First-principles data

Q: What does r2SCAN+rVV10 give for a two-dimensional crystal of monoclinic ordered MoSe0.5Te1.5 (#8) (2 layers thick)?
A: The cleavage energy is 0.38 J m-2.

Task: estimate the PBEsol+D3(BJ) result for monoclinic Ga2Zn2N2SO (#6) (remark: doubtful: the gap is so narrow that the bands may be inverted).
Answer: CBM effective mass 0.12 m_0

Q: What does r2SCAN+rVV10 give for a neutral Cl-on-Se antisite in Rb2SeCl6 (Fm-3m) (36-atom cell)?
A: The theoretical largest gap near EF is 0.860 eV and the theoretical energy gap between occupied and unoccupied states is 0.405 eV.

Task: estimate the LDA result for monoclinic Ba2SiSe2S3 (#8) (remark: doubtful: it includes the strain energy of another functional's geometry).
Answer: alloy formation enthalpy from the Cm parent compounds Ba2SiSe5 and Ba2SiS5 -19.19 meV atom⁻¹

Task: estimate the HSE06 result for the (10-10) surface of HfPdIn (P-62m) (19.7 Å film).
Answer: E_vac − EF 4.23 eV

Q: What does PET-OMat-S (machine-learned potential) give for hexagonal Ga3FeNb2(10-10) (#194) (4.4 Å thick layer)?
A: The surface energy γ is 1.47 J m-2.

Task: estimate the LDA result for trigonal CoRu2(0001) (#164) (6.3 Å thick layer).
Answer: surface energy γ 2.81 J m-2

Task: estimate the r2SCAN+rVV10 result for substitutional Si on the As site in tetragonal Pd5MnAs (#123) (1/4 substitution).
Answer: average DOS within approximately ±0.4 eV of the Fermi level 0.324 states/eV per atom, degree of spin polarisation around EF 22.80 %, cell spin magnetic moment 17.97 Bohr magnetons and maximum site-projected spin moment 4.305 Bohr magnetons

Task: estimate the r2SCAN+SOC result for the (11-20) surface of Ta4Al2CN (P-3m1) (4.5 Å film) (remark: doubtful: it includes the strain energy of another functional's geometry).
Answer: surface energy γ 2.57 J m-2

Q: What does HISS give for orthorhombic MoTa5(010) (#65) (6.9 Å thick layer)?
A: The average DOS within approximately ±0.2 eV of the Fermi level is 1.012 states/eV per atom.

Q: What does PBEsol give for orthorhombic Al4Ca (#69)?
A: The average DOS within approximately ±0.4 eV of the Fermi level is 0.366 states/eV per atom, the GH is 12.56 GPa, the E_Hill is 35.18 GPa, the ν_VRH is 0.401, the longitudinal acoustic velocity (polycrystalline average) is 5.650 km/s and the polycrystalline shear wave velocity is 2.300 km/s.

Task: estimate the rVV10 result for substitutional Cu on the Se site (site 1 of 2) in β-selenium dioxide (1/16 substitution) (remark: doubtful: the cell's symmetry or starting geometry may have kept it from a lower structure).
Answer: substitutional energy 2.77 eV

Task: estimate the HSE06 result for a neutral N interstitial in tetragonal GaPd12Mg3 (#123) (vs. pure elements, 32 atoms/cell) (remark: doubtful: it includes the strain energy of another functional's geometry).
Answer: energy of formation 1.55 eV

Q: What does HSE12 give for tetragonal RhRu4Ti5(110) (#123) (4.3 Å thick layer)?
A: The theoretical bandgap energy is 0.00 eV.

Q: What does rSCAN give for substitutional Sb on the Mg site (site 1 of 2) in orthorhombic ordered Mg0.75Cd0.25O (#31) (1/12 substitution) (remark: doubtful: it includes the strain energy of another functional's geometry)?
A: The substitutional energy is 5.82 eV.

Task: estimate the r2SCAN result for substitutional Ni on the Co site (11-fold site) in monoclinic Sn2Co2Cu (#13) (1/12 substitution).
Answer: cell parameter a 4.085 Å, length of lattice vector b 7.153 Å, lattice parameter c 5.197 Å, average nearest-neighbor distance at the 11-coordinate dopant site 2.643 Å and per-atom volume change ΔV/V0 0.217 %

Q: What does HSE06 give for La6Sn2NO (Fm-3m)?
A: The average DOS within approximately ±0.4 eV of the Fermi level is 0.589 states/eV per atom.

Task: estimate the MACE-MPA-0 (machine-learned potential) result for monoclinic Co4NbTi3Si4 (#6).
Answer: V/N 14.5 Å³/atom

Task: estimate the LDA result for wurtzite aluminum phosphide(11-20) (#186) (7.7 Å thick layer).
Answer: E_vac − E_VBM 6.01 eV

Q: What does PET-OMat-S (machine-learned potential) give for cubic ordered Mg2Si0.25Ge0.75 (#221)?
A: The GH is 40.32 GPa, the E_Hill is 97.52 GPa, the maximum zone-centre vibrational frequency of the computational cell is 314.4 cm⁻¹, the alloy formation enthalpy from the Fm-3m parent compounds Mg2Ge and Mg2Si is -0.470 meV atom⁻¹, the ν_VRH is 0.209 and the longitudinal acoustic velocity (polycrystalline average) is 6.266 km/s.

Task: estimate the N12 result for the (110) surface of ScCoCuIn (F-43m) (4.4 Å film).
Answer: E_vac − EF 3.16 eV

Q: What does HSE06 give for the neutral Mo self-interstitial in tetragonal Mo2SrSi2C (#123) (24-atom simulation cell)?
A: The average DOS within approximately ±0.4 eV of the Fermi level is 0.314 states/eV per atom.

Q: What does r2SCAN give for a neutral Ti vacancy (14-fold site) in Ti5GaSi2 (I4/mcm) (32-atom cell, from the pure elements)?
A: The energy of formation is 2.91 eV.

Q: What does HSE06 give for substitutional Zn on the Sn site (site 3 of 3) in monoclinic BiSn5Mg6 (#12) (1/10 substitution)?
A: The average DOS within approximately ±0.4 eV of the Fermi level is 0.338 states/eV per atom.

Task: estimate the HSE06 result for substitutional Bi on the S site in roquesite (copper indium sulfide) (1/16 substitution) (remark: doubtful: it includes the strain energy of another functional's geometry).
Answer: substitutional energy 2.54 eV

Task: estimate the HISS result for monoclinic SnTiS4(001) (#14) (6.1 Å thick layer) (remark: doubtful: the cells may differ in a second way, such as a distortion that only some of them made, so their differences needn't come from the stated change).
Answer: theoretical bandgap energy 2.16 eV

Task: estimate the MS-PBEl result for substitutional Ga on the As site in cubic Ni2As (#225) (x_Ga = 12.5%).
Answer: average DOS within approximately ±0.4 eV of the Fermi level 0.780 states/eV per atom

Task: estimate the SOGGA result for the (010) surface of ScTeSe (Cmcm) (7.2 Å film).
Answer: E_vac − EF 5.83 eV

Task: estimate the HSE06 result for substitutional Cd on the Sn site (next to 3 Au and 1 Sb) in orthorhombic Sn2Au2Sb (#36) (1/12 substitution) (remark: doubtful: it includes the strain energy of another functional's geometry).
Answer: substitutional energy -0.38 eV

Q: What does PET-MAD-S 1.6 (machine-learned potential) give for hexagonal Al3AsSb2(10-10) (#186) (11.0 Å thick layer)?
A: The surface energy γ is 0.56 J m-2.

Q: What does PBEsol give for substitutional Mn on the Ni site in tetragonal Ga5Ni (#140) (1/4 substitution) (remark: doubtful)?
A: The substitutional energy is 0.83 eV.

Q: What does r2SCAN give for substitutional Zr on the W site in rhombohedral VTi2WC4 (#166) (1/4 substitution)?
A: The substitutional energy is -1.54 eV.